Calculated properties

## Ba2AuN2 [#15]
DFT-r2SCAN results
near-Fermi-level density of states (DOS, window half-width ≈ 0.2 eV): 0.588 states/eV per atom

## Y2IrIn (110) surface [#123], 12.1 Å film
vdW-DF3-opt1 results
remark: doubtful
near-Fermi-level density of states (DOS, window half-width ≈ 0.2 eV): 0.632 states/eV per atom

## NaCd4As3 [#166]
DFT (LDA) results
near-Fermi-level density of states (DOS, window half-width ≈ 0.2 eV): 0.043 states/eV per atom

## MgYAu2 (10-10) surface [#194], 4.0 Å film
r2SCAN+SOC results
near-Fermi-level density of states (DOS, window half-width ≈ 0.2 eV): 0.633 states/eV per atom